First-principles data

| compound | space group | method | result |
|---|---|---|---|
| SrRhPtSn₂ | P4/nmm | r2SCAN | closest Rh–Sn contact distance 2.63 Å; closest Pt–Sn contact distance 2.69 Å; closest Sr–Pt contact distance 3.47 Å |
| CrAl₃ | I4/mmm | r2SCAN | NN Al–Al separation 2.72 Å; closest Cr–Al contact distance 2.72 Å |
| Zr₂Ni₂AlSb | I4̄2d | r2SCAN | closest Zr–Ni contact distance 2.55 Å; closest Ni–Al contact distance 2.59 Å; closest Ni–Sb contact distance 2.62 Å |
| V₃Mo | Fm3̄m | r2SCAN | closest V–Mo contact distance 2.62 Å; NN V–V separation 2.62 Å |
| Sr₃Ge₄Si₂ | C2/m | r2SCAN | closest Ge–Si contact distance 2.43 Å; closest Sr–Si contact distance 3.30 Å |
| NbV₂B₆ | P6/mmm | r2SCAN | NN B–B separation 1.70 Å; closest V–B contact distance 2.34 Å; closest Nb–B contact distance 2.37 Å |
| LaRhAuSn2 | P4/nmm | r2SCAN | closest Rh–Sn contact distance 2.55 Å; closest Au–Sn contact distance 2.78 Å; closest La–Sn contact distance 3.47 Å |
| Ag7Au5 | C2/m | r2SCAN | closest Ag–Au contact distance 2.81 Å; NN Au–Au separation 2.82 Å; NN Ag–Ag separation 2.84 Å |
| MgTa5C6 | C2/m | r2SCAN | closest Ta–C contact distance 2.21 Å; closest Mg–C contact distance 2.24 Å |
| monoclinic UMo₅O₁₆ | - | r²SCAN+U | closest Mo–O contact distance 1.69 Å; closest U–O contact distance 2.06 Å |
| HfTiSi | P-62m | r2SCAN | closest Ti–Si contact distance 2.52 Å; closest Hf–Si contact distance 2.80 Å |
| ordered HfTe₁.₅Se₀.₅ | P3̄m1 | r²SCAN+rVV10 | closest Hf–Se contact distance 2.69 Å; closest Hf–Te contact distance 2.88 Å |